| Formula | Symmetry | Method | Remark | Volume per atom [Å3/atom] |
|---|---|---|---|---|
| trigonal W2CrSe4Te2 | P3m1, trigonal | DFT (LDA) | not the ground state; doubtful | 21.5 |
| trigonal Rh2CuAl9 | P-3m1, trigonal | DFT (r2SCAN) | - | 14.4 |
| monoclinic ordered Sc0.5In0.5YN2 | C2/m, monoclinic | PET-OMat-S (machine-learned potential) | - | 13.5 |
| hexagonal Ta2Ti3C2N3 | P-6m2, hexagonal | DFT-PBEsol | - | 10.3 |